Computed values

* TiHfCN (R3m, #160), neutral carbon vacancy defect (Vac_C), simulation box of 64 atoms: DFT-PBE (remark: doubtful) density of electronic states g(E) within roughly 0.4 eV on either side of the Fermi level 0.266 states/eV per atom
* AlB2-type zirconium boride: WC density of electronic states g(E) within roughly 0.4 eV on either side of the Fermi level 0.096 states/eV per atom
* NbAsP (C2/m), Cl substituting for P, 1 in 12: DFT-r2SCAN density of electronic states g(E) within roughly 0.4 eV on either side of the Fermi level 0.200 states/eV per atom
* Ta2NbPC2 (Pm, #6): DFT-r2SCAN density of electronic states g(E) within roughly 0.4 eV on either side of the Fermi level 0.512 states/eV per atom
* Hf4CN2 (I4/mmm, #139): DFT-r2SCAN density of electronic states g(E) within roughly 0.4 eV on either side of the Fermi level 0.406 states/eV per atom
* Sr2RuNbO6 (I4/m, #87), neutral oxygen vacancy defect (Vac_O) (4-fold site), simulation box of 30 atoms: DFT-r2SCAN density of electronic states g(E) within roughly 0.4 eV on either side of the Fermi level 0.230 states/eV per atom, spin polarization near the Fermi level -87.97 %, total spin moment m_s of the cell 3 μB, maximum site-projected spin moment 0.965 μB
* Ta2TiCN2 (Pm, #6), boron dopant on a carbon site (B_C), doped with 25% boron: MS2 density of electronic states g(E) within roughly 0.4 eV on either side of the Fermi level 0.392 states/eV per atom
* ZrWS2 (Pmm2, #25), neutral sulfur vacancy defect (Vac_S) (next to 4 W and 2 Zr), simulation box of 32 atoms: DFT-PBE density of electronic states g(E) within roughly 0.4 eV on either side of the Fermi level 0.496 states/eV per atom
* CoFe2O4 (Fd-3m): DFT-PBE density of electronic states g(E) within roughly 0.4 eV on either side of the Fermi level 0.758 states/eV per atom, spin polarization near the Fermi level -95.34 %, maximum site-projected spin moment 2.259 μB
* HfTiV2O8, sheet: DFT-PBEsol (remark: doubtful) density of electronic states g(E) within roughly 0.4 eV on either side of the Fermi level 0.488 states/eV per atom, spin polarization near the Fermi level 98.33 %
* Al8C3N4 (R-3m, #166), neutral nitrogen vacancy defect (Vac_N) (site 2 of 2), simulation box of 45 atoms: DFT-PBE density of electronic states g(E) within roughly 0.4 eV on either side of the Fermi level 0.059 states/eV per atom
* RuCuAl4 (I422), Cd substituting for Al, 25% Cd: rev-vdW-DF2 (remark: doubtful: the cells may differ in a second way, such as a distortion that only some of them made, so their differences needn't come from the stated change) density of electronic states g(E) within roughly 0.4 eV on either side of the Fermi level 0.425 states/eV per atom
* ordered Ba0.5Sr0.5Al3.5Ga0.5 (Cm, #8): PBE+D3(BJ) density of electronic states g(E) within roughly 0.4 eV on either side of the Fermi level 0.290 states/eV per atom
* AlWRu (P3m1, #156): DFT-PBE density of electronic states g(E) within roughly 0.4 eV on either side of the Fermi level 0.705 states/eV per atom
* ordered Si1.5Ge0.5C (I-4m2, #119): DFT-r2SCAN density of electronic states g(E) within roughly 0.4 eV on either side of the Fermi level 0.149 states/eV per atom
* Hf2CN (P4/mmm, #123), boron dopant on a carbon site (B_C), doped with 25% boron: rev-vdW-DF2 density of electronic states g(E) within roughly 0.4 eV on either side of the Fermi level 0.225 states/eV per atom